Simulation summary

r2SCAN+rVV10 gives monolayer PtS₂ stacked on monolayer MoSTe a binding energy per unit area of 16.5 meV/Å^2, an interlayer distance of 3.62 Å and an interfacial dipole shift of 0.218 eV. r2SCAN+rVV10 with HSE06 band edges predicts that IrO₂(101) [P4₂/mnm]/GeTe(112̄0) [R3m] (remark: this method failed a lab check: a barrier's change between two metals on one substrate) has an E_c − E_F at the interface of 0.406 eV. r2SCAN+rVV10 with HSE06 band edges predicts that a PtS₂(0001) [P3̄m1]/CaSe(100) [Fm3̄m] stack has a VBO (film − the substrate) of -0.460 eV and a CBO (film − the substrate) of -2.11 eV. r2SCAN+rVV10 with HSE06 band edges predicts that R-3m Ge4As2Te7(0001) on R-3m SnSb2Te4(0001) has a VBO (film − the substrate) of 0.200 eV. r2SCAN+rVV10 gives a Ba₂MgWO₆(111) [Fm3̄m]/SnO₂(101) [P4₂/mnm] junction, lattice match 2 a W_sep of 1.30 J/m^2, a minimum distance across the interface d_min of 2.01 Å and an interface dipole (ID) of -2.45 eV. r2SCAN+rVV10 gives a CuI(110) [F4̄3m]/ZrO₂(100) [P4₂/nmc] junction a W_sep of 0.364 J/m^2, a minimum distance across the interface d_min of 1.88 Å and an interface dipole (ID) of 0.810 eV. r2SCAN+rVV10 gives the SiH bilayer (remark: this method failed a lab check: normal stiffness) an out-of-plane interlayer force constant per unit area of 22.6 GPa/nm. r2SCAN+rVV10 with HSE06 band edges gives Im-3m K(110) on Pm-3m SrTiO3(100) (remark: this method failed a lab check: a barrier's change between two metals on one substrate) an E_c − E_F at the interface of 0.0915 eV and an E_F − E_v at the interface of 3.24 eV.